Simulation summary

CoPt2Cu3 (space group Pmmm)
functional: LDA
net magnetization: 0.39 μB/atom

As2 Ca2 Cl2 O1 Ti2 (space group I4/mmm, tetragonal)
functional: HSEsol
net magnetization: 0.21 μB/atom

Co6 Pd1 Pt1 (space group P4/mmm, tetragonal), +3.6% uniaxial strain along [110], other dimensions held
functional: PBEsol
net magnetization: 1.41 μB/atom

Re3 Te8 V1 (space group R-3m, rhombohedral), on the lattice of VMn3Te8
functional: HSE06
net magnetization: 0.37 μB/atom

Co1 Cu2 Ni2 (space group I4mm, tetragonal)
functional: PBEsol
net magnetization: 0.46 μB/atom

MnCo2Mg3 (space group P4/mmm), on the lattice of MnCo2Tl3
functional: rVV10
net magnetization: 1.11 μB/atom

Ge1 Ni5 (space group C2/m, monoclinic), +2% biaxial strain in the (100) plane
functional: BEEF-vdW
net magnetization: 0.13 μB/atom

Cr1 S2 Sn1 (space group R-3m, rhombohedral), spins 120° spiral
functional: PBEsol
net magnetization: 0.00 μB/atom

C12H11Cl3CoN6 (space group P-1), at 0.5 GPa
functional: r2SCAN+D3(BJ)
net magnetization: 0.09 μB/atom

Bi2 Mn6 Ni1 (space group P-62m, hexagonal), -3% biaxial strain in the (10-10) plane
functional: r2SCAN
net magnetization: 0.05 μB/atom

Al1 Co7 (space group Fm-3m, cubic)
functional: PBEsol+SOC
net magnetization: 1.26 μB/atom

BaRhBiO6 (space group P-31c)
functional: vdW-DF-C09
net magnetization: 0.22 μB/atom

TiAg (space group Pm-3m), on the lattice of TiRu
functional: r2SCAN-L
remark: doubtful
net magnetization: 0.53 μB/atom

Fe1 La2 Ni1 Si4 (space group Amm2, orthorhombic)
functional: PBEsol
net magnetization: 0.12 μB/atom

Ni5 Rh4 Ru1 (space group P3m1, trigonal), +2.25% biaxial strain in the (0001) plane
functional: r2SCAN
remark: doubtful
net magnetization: 0.57 μB/atom

Fe5 Pt3 (space group P4/mmm, tetragonal)
functional: PBEsol
net magnetization: 1.82 μB/atom

Fe3 Pt8 (space group C2/m, monoclinic)
functional: AM05
net magnetization: 1.02 μB/atom

bcc Fe
functional: MVS
net magnetization: 2.63 μB/atom
expt.: saturation moment per atom = 2.2 μB (bcc, 0 K)

Rh2 Ru1 Sn3 U3 (space group P-6, hexagonal), +1.5% biaxial strain in the (0001) plane
functional: PBEsol
net magnetization: 0.61 μB/atom

Fe1 Mn2 Pd6 (space group Fmmm, orthorhombic), +4.5% shear strain between [100] and [010]
functional: r2SCAN
remark: not the ground state
net magnetization: 1.47 μB/atom

Al4 Mn2 Sc1 (space group I4/mmm, tetragonal), on the lattice of ScMn2Ga4
functional: r2SCAN
net magnetization: 0.64 μB/atom

Mn1 Ni4 Pd2 Pt1 (space group P4/mmm, tetragonal)
functional: HSE06
net magnetization: 1.05 μB/atom

Nb1 Ta1 Te8 V1 W1 (space group Cm, monoclinic), +3% biaxial strain in the (100) plane
functional: r2SCAN
remark: doubtful
net magnetization: 0.20 μB/atom

F6 Mo1 Sb1 (space group R-3, rhombohedral)
functional: WC
net magnetization: 0.38 μB/atom